Calculated properties

| Formula | Space group | System | lab value | Functional | Remark | Result |
|---|---|---|---|---|---|---|
| monoclinic AuInS3 | Cc, no. 9 | +1.5% (001) biaxial strain, out-of-plane dimension fixed | - | GGA-PBEsol | doubtful | hole mass (harmonic mean over directions) 1.486 m_e |
| orthorhombic O4ScTa | Cmmm, no. 65 | - | - | GGA-PBE | - | hole mass (harmonic mean over directions) 2.138 m_e |
| monoclinic Al2GaIn2P5 | Cm, no. 8 | +2.25% (100) biaxial strain, out-of-plane dimension fixed | - | optB88-vdW | - | hole mass (harmonic mean over directions) 0.248 m_e |
| C40 CrSi2 | - | -1.2% uniaxial deformation along [0001] | unstrained CrSi2 (C40, P6222): hole mass 5 m_e (density-of-states, approximate) | DFT-LDA | - | hole mass (harmonic mean over directions) 1.013 m_e; energy relative to the unstrained cell 2.119 meV/atom; uniaxial stress, positive in tension -4.946 GPa |
| rhombohedral BiKO2 | R-3m, no. 166 | - | - | GGA-PBEsol | - | hole mass (harmonic mean over directions) 2.474 m_e |
| GeSi6 | R3m | +1% biaxial strain in the (0001) plane | - | GFN1-xTB (tight binding) | - | hole mass (harmonic mean over directions) 0.299 m_e; energy relative to the unstrained cell 2.399 meV/atom; mean in-plane stress, positive in tension 1.689 GPa |
| monoclinic Al3Cd2GaS8 | C2, no. 5 | under biaxial strain of +1.5% in the (010) plane | - | r²SCAN | doubtful | hole mass (harmonic mean over directions) 1.084 m_e |
| tetragonal Ca2O6SnTi | I4/m, no. 87 | - | - | SCAN | doubtful | hole mass (harmonic mean over directions) 2.241 m_e |
| cubic Ag2Br6Sn | Fm-3m, no. 225 | - | - | PW91 | - | hole mass (harmonic mean over directions) 0.998 m_e |
| CaCO3 | Pnma | +2.4% biaxial strain in the (001) plane, other dimensions held | - | PBE+D3 | doubtful | hole mass (harmonic mean over directions) 2.916 m_e |
| orthorhombic ordered Ge1.5Si1.5N4 | Imm2, no. 44 | - | - | PBEsol+D3 | - | hole mass (harmonic mean over directions) 0.752 m_e |
| InBiCr2O6 | R3 | - | - | rVV10+U | - | hole mass (harmonic mean over directions) 1.254 m_e; largest spin moment on one atom 2.990 μB |